1. diffusion of the Al self-interstitial along the (112)[1-10] symmetric tilt grain boundary in θ-CuAl2: RPBE (remark: not checked against measurements; the defect's lowest form includes an antisite, and might come apart) segregation energy relative to the same defect in bulk CuAl$_{2}$ (negative = favourable) -0.89 eV